First-principles data

- reaction MoHO2F* + H* → MoO2F* + H2* on the Mo(110) surface: optB88-vdW//rev-vdW-DF2 (remark: the same calculation in rev-vdW-DF2 missed its lab check; only an estimate, as no saddle converged) barrier height from the separately adsorbed reactants 1.58 eV